Simulation summary

Task: estimate the r2SCAN+rVV10 result for V<sub>3</sub>B<sub>2</sub>(100) grown on LaTaO<sub>4</sub>(001) (remark: this method failed a lab check: work of separation).
Answer: work of separation (WoS) 2.72 J m⁻²

Q: What does r2SCAN+rVV10 give for Co(0001) on ZrN(001) (rock salt structure)?
A: The interfacial cleavage energy is 2.95 J m⁻², the work of adhesion (limited to the metal's work of cohesion) is 2.95 J m⁻², the Young's contact angle is 81.0 degrees and the film–substrate separation is 2.24 Å.

Task: estimate the r2SCAN+rVV10 result for R-3m CuCrO2(1-102) on Fm-3m CaS(100).
Answer: work of separation (WoS) 0.672 J m⁻², d<sub>min</sub> (film–substrate) 2.27 Å and interface dipole (ID) 0.798 eV

Q: What does r2SCAN+rVV10 give for Im-3m Li(100) on Pm-3m HfRu(110)?
A: The work of separation (WoS) is 2.11 J m⁻², the d<sub>min</sub> (film–substrate) is 2.64 Å and the work function of the film minus that of the substrate is -1.46 eV.

Q: What does r2SCAN+rVV10 give for W(110) on Nb2O5(100) (B-type pentoxide structure) (remark: this method failed a lab check: a work of adhesion's change between two substrates)?
A: The interfacial cleavage energy is 2.41 J m⁻², the work of adhesion (limited to the metal's work of cohesion) is 2.41 J m⁻² and the Young's contact angle is 113 degrees.

Task: estimate the r2SCAN+rVV10 result for Fm-3m Al(111) on C2/c Nb2O5(100) (remark: this method failed a lab check: work of separation).
Answer: work of separation (WoS) 1.38 J m⁻²

Task: estimate the r2SCAN+rVV10 result for Tb(0001) grown on AlN(0001)A (remark: this method failed a lab check: work of separation).
Answer: work of separation (WoS) 3.42 J m⁻²

Task: estimate the r2SCAN+rVV10 result for CaZnF<sub>4</sub>(112) grown on NdCuS<sub>2</sub>(001).
Answer: work of separation (WoS) 1.10 J m⁻², d<sub>min</sub> (film–substrate) 2.28 Å and interface dipole (ID) -0.391 eV

Q: What does r2SCAN+rVV10 give for Na(110) grown on LaZn<sub>5</sub>(10-10), coincidence cell 3?
A: The work of separation (WoS) is 1.17 J m⁻², the d<sub>min</sub> (film–substrate) is 2.92 Å and the work function of the film minus that of the substrate is -1.31 eV.

Q: What does r2SCAN+rVV10 give for Nb<sub>3</sub>Te(100) grown on Ru<sub>2</sub>Si(001), coincidence cell 2?
A: The work of separation (WoS) is 4.27 J m⁻², the d<sub>min</sub> (film–substrate) is 2.47 Å and the work function of the film minus that of the substrate is -0.893 eV.

Task: estimate the r2SCAN+rVV10 result for Fm-3m Ag(100) on P4/nmm CaHCl(001) (remark: this method failed a lab check: work of separation).
Answer: work of separation (WoS) 0.356 J m⁻²

Q: What does r2SCAN+rVV10 give for BaZrO<sub>3</sub>(110) grown on GaSb(110)?
A: The work of separation (WoS) is 1.21 J m⁻², the d<sub>min</sub> (film–substrate) is 1.93 Å and the interface dipole (ID) is -1.84 eV.

Q: What does r2SCAN+rVV10 give for Ta(110) grown on BiScO<sub>3</sub>(010) (remark: this method failed a lab check: work of separation)?
A: The work of separation (WoS) is 3.79 J m⁻².

Q: What does r2SCAN+rVV10 give for Fm-3m KCl(110) on P-4m2 Ga2AsP(112) [zincblende (110)]?
A: The work of separation (WoS) is 0.306 J m⁻², the d<sub>min</sub> (film–substrate) is 2.32 Å and the interface dipole (ID) is -1.14 eV.

Q: What does r2SCAN+rVV10 give for Pt(100) grown on Nb<sub>2</sub>C(201)?
A: The work of separation (WoS) is 5.43 J m⁻², the d<sub>min</sub> (film–substrate) is 2.06 Å and the work function of the film minus that of the substrate is 2.03 eV.

Q: What does r2SCAN+rVV10 give for SrCuAs(10-12) grown on MgAs<sub>4</sub>(101)?
A: The work of separation (WoS) is 1.13 J m⁻², the d<sub>min</sub> (film–substrate) is 2.33 Å and the interface dipole (ID) is -1.13 eV.